First-principles data

With HSE06, we obtain for Tb2TeO6 (P-31m) (remark: 4f levels left out) a calculated band gap of 4.42 eV. Calculations on RuP4 (C2/c) with HSE06 yield a calculated band gap of 1.58 eV. When RuP4 (r, CdP4 type, P21/c) is measured, the band gap is 0.38 eV (powder, 300 to 500 K, thermal gap, twice the resistivity activation energy, resistivity vs temperature). With HSE06, we obtain for Cs2AsF5 (I4mm) a calculated band gap of 6.15 eV. Calculations on RbAlSiS4 (I-4) with QSGW yield a calculated band gap of 6.71 eV. With HSE06, we obtain for TaVH2Se4 (P-6m2) a calculated band gap of 1.50 eV. With r2SCAN, we obtain for RbP3O8 (C2) a calculated band gap of 5.74 eV. Calculations on WMo2Si6 (C222) with r2SCAN yield a calculated band gap of 0.00 eV. With HSE06, we obtain for PdAu2I2Cl2 (P-1) a calculated band gap of 1.92 eV. With r2SCANh, we obtain for trilithium heptaphosphide (Li3P7) (R3m) a calculated band gap of 2.68 eV. Calculations on Rb2FeF6 (I4/mmm) with HSE06 yield a calculated band gap of 3.94 eV. With r2SCAN+rVV10, we obtain for AuNbI6 (C2/c) a calculated band gap of 0.83 eV. Calculations on CaMgB4O8 (C2) with r2SCAN yield a calculated band gap of 5.82 eV. With DD-r2SCANH with spin-orbit coupling, we obtain for K2MoO4 (Fd-3m) a calculated band gap of 8.30 eV. Calculations on CuAu3S2 (C2/c) with DD-r2SCANH with spin-orbit coupling yield a calculated band gap of 2.63 eV. Calculations on Cs2KAs (F-43m) with HSE06 yield a calculated band gap of 1.52 eV. With HSE06, we obtain for Cs2ScAlS4 (C2/c) a calculated band gap of 4.11 eV. Calculations on erbium(III) chloride (ErCl3) (Cmcm) with r2SCAN (remark: 4f levels left out) yield a calculated band gap of 4.24 eV. With PBEsol, we obtain for MgHgO2 (P63/mmc) a calculated band gap of 1.90 eV. With r2SCAN, we obtain for BeB7 (Cm) a calculated band gap of 1.58 eV. With HSEsol, we obtain for Be2SeS (Pna21) a calculated band gap of 4.12 eV. Calculations on Na2Zn6O7 (C2/m) with r2SCAN yield a calculated band gap of 1.25 eV. Calculations on LiBa2AlO4 (I-4) with r2SCAN+U yield a calculated band gap of 4.52 eV. Calculations on RaSrI4 (P21) with HSEsol yield a calculated band gap of 4.68 eV. Calculations on PdCuSn (Pnma) with r2SCAN yield a calculated band gap of 0.00 eV.